Crystal, Symmetry, Theory, Interband ε2 (0.5 eV), Interband ε2 (0.75 eV), Interband ε2 (1 eV), Interband ε2 (1.25 eV), Interband ε2 (1.5 eV), Interband ε2 (2 eV)
tetragonal Ba2PdIn4Ga3, "P-4m2, No. 115", r²SCAN, 65, 47, 24, 21, 27, 23